{"formula": "MoSnS2Te2", "sg": "C2", "xc": "PET-OMat-S (machine-learned potential)", "lowest zone-center optical phonon frequency (negative if imaginary) [cm-1]": 22.06}
{"formula": "Co2RhNi3Mg6", "sg": "Immm", "case": "-1% biaxial strain in the (001) plane", "xc": "PBEsol", "lowest zone-center optical phonon frequency (negative if imaginary) [cm-1]": 75.25}
{"formula": "GeHg2Te4", "sg": "I-4", "case": "+2.25% shear deformation between [001] and [100]", "xc": "PBEsol", "lowest zone-center optical phonon frequency (negative if imaginary) [cm-1]": 33.77}
{"formula": "BeMg3S4", "sg": "I-42m", "xc": "PBEsol", "lowest zone-center optical phonon frequency (negative if imaginary) [cm-1]": 127.7, "mean clamped-ion dielectric constant": 4.480, "mean long-wavelength refractive index": 2.117, "signed birefringence (nε − nω)": -0.004}
{"formula": "LaNiSb", "sg": "P63/mmc", "xc": "optB88-vdW", "lowest zone-center optical phonon frequency (negative if imaginary) [cm-1]": -42.96}
{"formula": "ordered InP0.75Sb0.25", "sg": "Amm2", "case": "+1.5% (100) biaxial strain", "xc": "r2SCAN", "lowest zone-center optical phonon frequency (negative if imaginary) [cm-1]": 39.53}
{"formula": "YCuSe2", "sg": "Pnma", "xc": "PET-OMat-S (machine-learned potential)", "lowest zone-center optical phonon frequency (negative if imaginary) [cm-1]": 28.23, "average lattice thermal conductivity at room temperature [W m-1 K-1]": 1.002, "mean κ_lat of the monoisotopic crystal at room temperature [W m-1 K-1]": 1.004}
{"formula": "Cu7Pd", "sg": "Fm-3m", "xc": "EAM (force field)", "lowest zone-center optical phonon frequency (negative if imaginary) [cm-1]": 76.99}
{"formula": "BaBr6LaNa", "sg": "P3", "xc": "PBEsol", "lowest zone-center optical phonon frequency (negative if imaginary) [cm-1]": 51.75, "mean clamped-ion dielectric constant": 4.103, "mean long-wavelength refractive index": 2.026, "signed birefringence (nε − nω)": 0.053}
{"formula": "CaCdGe", "sg": "P4/nmm", "case": "on the lattice of CaMgGe", "xc": "r2SCAN", "lowest zone-center optical phonon frequency (negative if imaginary) [cm-1]": 81.72}
{"formula": "NiRuScSn", "sg": "F-43m", "xc": "PET-OMat-S (machine-learned potential)", "lowest zone-center optical phonon frequency (negative if imaginary) [cm-1]": 144.3}
{"formula": "Ag2BaPb2", "sg": "I4/mmm", "xc": "rev-vdW-DF2", "lowest zone-center optical phonon frequency (negative if imaginary) [cm-1]": -33.15}
{"formula": "OSe4Sr5", "sg": "I4/mmm", "case": "1 GPa", "xc": "r2SCAN", "lowest zone-center optical phonon frequency (negative if imaginary) [cm-1]": -133.8}
{"formula": "Au2InNi", "sg": "P4/mmm", "xc": "PBEsol", "lowest zone-center optical phonon frequency (negative if imaginary) [cm-1]": 68.84}
{"formula": "Al4As4CdTe", "sg": "R3m", "xc": "PBEsol", "lowest zone-center optical phonon frequency (negative if imaginary) [cm-1]": 27.48}
{"formula": "CrB-type NbB", "sg": "Cmcm", "case": "+4.5% biaxial strain in the (010) plane", "xc": "HSE06", "lowest zone-center optical phonon frequency (negative if imaginary) [cm-1]": 180.7}
{"formula": "Cr3Ge", "sg": "Pm-3m", "xc": "HSE06", "lowest zone-center optical phonon frequency (negative if imaginary) [cm-1]": 15.18}
{"formula": "AuNi2Sn", "sg": "Fm-3m", "xc": "r2SCAN", "lowest zone-center optical phonon frequency (negative if imaginary) [cm-1]": 132.5}
{"formula": "ordered Hg0.5Zn0.5S0.5Se0.5", "sg": "R3m", "case": "-1% (0001) biaxial strain", "xc": "PBEsol", "lowest zone-center optical phonon frequency (negative if imaginary) [cm-1]": 21.09}
{"formula": "BeFH", "sg": "I212121", "case": "-3% (100) biaxial strain", "xc": "r²SCAN+D3(BJ)", "lowest zone-center optical phonon frequency (negative if imaginary) [cm-1]": 144.2, "mean clamped-ion dielectric constant": 2.174, "mean long-wavelength refractive index": 1.475}
{"formula": "HfO2", "sg": "P-3m1", "xc": "rVV10", "lowest zone-center optical phonon frequency (negative if imaginary) [cm-1]": 261.9}
{"formula": "Hf2Sn", "sg": "Cmmm", "case": "-1% (100) biaxial strain", "xc": "r2SCAN", "lowest zone-center optical phonon frequency (negative if imaginary) [cm-1]": 87.26}
{"formula": "Zn3AsCl2I", "sg": "Pm", "case": "on the lattice of Zn3PCl2I", "xc": "r2SCAN", "lowest zone-center optical phonon frequency (negative if imaginary) [cm-1]": 42.85, "mean clamped-ion dielectric constant": 4.758, "mean long-wavelength refractive index": 2.181}
{"formula": "chalcopyrite N2SiZn", "case": "+1% (110) biaxial strain", "xc": "HSE06", "lowest zone-center optical phonon frequency (negative if imaginary) [cm-1]": 184.0}
{"formula": "ordered PdIn0.5Ga0.5", "sg": "P4/mmm", "xc": "HSE06", "lowest zone-center optical phonon frequency (negative if imaginary) [cm-1]": 71.77}
{"formula": "ordered CdSe0.25Te0.75", "sg": "I-42m", "xc": "Stillinger-Weber (force field)", "lowest zone-center optical phonon frequency (negative if imaginary) [cm-1]": 78.66}
{"formula": "Al2Na2P2S", "sg": "C2/m", "xc": "PBEsol", "lowest zone-center optical phonon frequency (negative if imaginary) [cm-1]": 70.58, "mean clamped-ion dielectric constant": 6.260, "average lattice thermal conductivity at room temperature [W m-1 K-1]": 1.694, "mean κ_lat of the monoisotopic crystal at room temperature [W m-1 K-1]": 1.695, "mean long-wavelength refractive index": 2.502}
{"formula": "GeSbZr", "sg": "P4/nmm", "case": "+2% uniaxial deformation along [001], cell otherwise fixed", "xc": "HISS", "lowest zone-center optical phonon frequency (negative if imaginary) [cm-1]": 99.67}
{"formula": "MoPd6Zn", "sg": "P4/mmm", "xc": "r2SCAN", "lowest zone-center optical phonon frequency (negative if imaginary) [cm-1]": 102.3}
{"formula": "N4WY2", "sg": "Fddd", "xc": "PET-MAD-S 1.6+D3(BJ) (machine-learned potential)", "lowest zone-center optical phonon frequency (negative if imaginary) [cm-1]": 87.96}
{"formula": "Nb2Pd", "sg": "I4/mcm", "case": "-1.6% (001) biaxial strain", "xc": "r2SCAN", "lowest zone-center optical phonon frequency (negative if imaginary) [cm-1]": 78.75}
{"formula": "AgO4PZn", "sg": "I-4", "case": "+0.8% (001) biaxial strain", "xc": "PBEsol", "lowest zone-center optical phonon frequency (negative if imaginary) [cm-1]": 68.69, "mean clamped-ion dielectric constant": 3.158, "mean long-wavelength refractive index": 1.777, "signed birefringence (nε − nω)": -0.018}